Calculated properties

Compound  Space group  Case  Functional  Remark  Binding energy of interstitial F to the vacancy (positive if they attract, without zero-point energy) [eV]  Binding energy of interstitial F to the vacancy (positive if they attract, with zero-point energy) [eV]
Ta2AlC  P63/mmc  F bound to the C vacancy, 3 Ta and 3 Al around the fluorine atom  r²SCAN  not checked against measurements; a site further from the vacancy may bind it more  -0.87  -0.90